First-principles data

crystal, space group, method, remark, result
Mn₇S₂Cl₁₀, No. 164, r2SCAN+U+rVV10, the magnetic order is undecided, maximum local moment m_max 4.50 μ_B; spontaneous magnetization 0.14 T
ordered ZrMoI₂.₅Cl₄.₅, No. 1, r2SCAN+U, -, maximum local moment m_max 2.16 μ_B; spontaneous magnetization 0.00 T; energy gain of the FM state over the most stable alternative spin configuration -101.9 meV per magnetic atom
Al₂Ir₃Mn, No. 164, r²SCAN, -, maximum local moment m_max 3.77 μ_B; spontaneous magnetization 0.00 T; absolute value of the spin polarization at E_F 0.0 %; energy gain of the FM state over the most stable alternative spin configuration -21.7 meV per magnetic atom
Cr₄FeS₈, No. 216, r²SCAN, -, maximum local moment m_max 3.45 μ_B; spontaneous magnetization 0.31 T; absolute value of the spin polarization at E_F 68 %; energy gain of the FM state over the most stable alternative spin configuration -70.1 meV per magnetic atom
HfPdF₆, No. 148, r²SCAN, -, maximum local moment m_max 1.47 μ_B; spontaneous magnetization 0.00 T; energy gain of the FM state over the most stable alternative spin configuration -6 meV per magnetic atom
VCdI₄, No. 8, r2SCAN+rVV10, the magnetic order is undecided, maximum local moment m_max 2.67 μ_B; spontaneous magnetization 0.14 T; energy gain of the FM state over the most stable alternative spin configuration 0.0 meV per magnetic atom
Fe₂CaAsN, No. 63, r²SCAN, -, maximum local moment m_max 2.48 μ_B; spontaneous magnetization 0.00 T; absolute value of the spin polarization at E_F 0.0 %; energy gain of the FM state over the most stable alternative spin configuration -365 meV per magnetic atom
FeN, No. 221, r²SCAN, -, maximum local moment m_max 2.25 μ_B; spontaneous magnetization 1.33 T; absolute value of the spin polarization at E_F 26 %; energy gain of the FM state over the most stable alternative spin configuration 68 meV per magnetic atom
LiNiO2, C2/c, HSE06, -, maximum local moment m_max 0.85 μ_B; spontaneous magnetization 0.35 T; energy gain of the FM state over the most stable alternative spin configuration -1 meV per magnetic atom
Rb2CuFeCl6, R-3m, r2SCAN+rVV10, -, maximum local moment m_max 3.89 μ_B; spontaneous magnetization 0.00 T; energy gain of the FM state over the most stable alternative spin configuration -21 meV per magnetic atom
Bi₃PbO₈, No. 5, r²SCAN, -, maximum local moment m_max 0.12 μ_B; spontaneous magnetization 0.07 T; energy gain of the FM state over the most stable alternative spin configuration 7 meV per magnetic atom
ordered ScIn₀.₅Ga₀.₅, No. 47, r²SCAN, -, maximum local moment m_max 0.31 μ_B; spontaneous magnetization 0.00 T; absolute value of the spin polarization at E_F 0.0 %; energy gain of the FM state over the most stable alternative spin configuration -6 meV per magnetic atom
CrNaGe₂O₆ pyroxene, -, PBE, -, maximum local moment m_max 2.36 μ_B; spontaneous magnetization 0.29 T; energy gain of the FM state over the most stable alternative spin configuration 0.0 meV per magnetic atom
Mn₂F₅, No. 74, r2SCAN+U, -, maximum local moment m_max 4.08 μ_B; spontaneous magnetization 0.00 T; energy gain of the FM state over the most stable alternative spin configuration -6 meV per magnetic atom
VO, No. 12, r2SCAN+U, -, maximum local moment m_max 1.85 μ_B; absolute value of the spin polarization at E_F 0.0 %
NbNiO₄, No. 13, r2SCAN+U, -, maximum local moment m_max 1.07 μ_B; spontaneous magnetization 0.19 T; energy gain of the FM state over the most stable alternative spin configuration 3 meV per magnetic atom
V₂Rb₇F₁₁, No. 139, r²SCAN, -, maximum local moment m_max 2.23 μ_B; spontaneous magnetization 0.00 T; energy gain of the FM state over the most stable alternative spin configuration -40 meV per magnetic atom
Na3LiMn2O6, C2/m, r2SCAN+U, the magnetic order is undecided, maximum local moment m_max 2.68 μ_B; spontaneous magnetization 0.60 T; energy gain of the FM state over the most stable alternative spin configuration 0.0 meV per magnetic atom
CuTlOF, No. 46, r²SCAN, -, maximum local moment m_max 0.56 μ_B; spontaneous magnetization 0.00 T; absolute value of the spin polarization at E_F 0.0 %; energy gain of the FM state over the most stable alternative spin configuration -57 meV per magnetic atom
Ag2MnSnTe4, I-42m, r²SCAN, -, maximum local moment m_max 4.39 μ_B; spontaneous magnetization 0.00 T
Rh2MnSi, Fm-3m, r²SCAN, -, maximum local moment m_max 3.82 μ_B; spontaneous magnetization 1.11 T; absolute value of the spin polarization at E_F 85 %; energy gain of the FM state over the most stable alternative spin configuration 96 meV per magnetic atom
Fe₃MnSiN₅, No. 9, r²SCAN, -, maximum local moment m_max 3.60 μ_B; spontaneous magnetization 0.00 T
Pd₃U₃Sb₄, No. 220, PBE, -, maximum local moment m_max 1.99 μ_B; spontaneous magnetization 0.30 T; absolute value of the spin polarization at E_F 99 %; energy gain of the FM state over the most stable alternative spin configuration 6 meV per magnetic atom
FeCuBa₂S₄, No. 2, r²SCAN, -, maximum local moment m_max 3.29 μ_B; spontaneous magnetization 0.01 T; absolute value of the spin polarization at E_F 35 %; energy gain of the FM state over the most stable alternative spin configuration -169 meV per magnetic atom